First-principles data

We ran r²SCAN+rVV10 on a Ru atom (in a molecule with no bond to the surface; bonded to 10 C) of intact adsorbed (2,4-dimethylpentadienyl)(ethylcyclopentadienyl)ruthenium on (0001) face of beta-Si3N4 bearing 6.0 NH2 and 6.0 NH species per square nanometre (surface coverage 0.67 nm⁻²) and found that its minimum Ru–C bond length is 2.15 Å, its longest Ru-C bond distance is 2.22 Å and its vertical position with respect to the top non-H surface atom prior to adsorption is 3.7 Å.